Calculated properties

PBEsol ΔSCF on r2SCAN+rVV10 geometries run on hydroxylated anatase TiO₂ (001) facet with 4.7 singly coordinated OH groups per nm², surface Ti atom (bonded to 5 O, and to F of the adsorbate; 1.6 Å below the adsorbate-free surface's top heavy atom; one of 2 alike) beside reacted XeF2 (split into Xe (with no bond to the surface) and 2 × F (on Ti)), coverage 0.78 per nm² (remark: its lab check passed, but had no case like this; the real surface's full reconstruction is left out; its calibration, in a metal, may not carry over; other products may be lower; less sure for a transition metal in a compound) finished: Ti 2p3/2 binding energy (referenced to the vacuum level of the adsorbate-free surface, calibrated to one measured line) = 463.06 eV